Within DFT-r2SCAN, Y9Ga5S21 (0001) [P63] is found to have a surface energy of 0.7 J/m².
Cs(NO3)2 [C2/c] was studied in DFT-r2SCAN (remark: the magnetic order is undecided), where its net magnetic moment equals 0.1 μB per atom.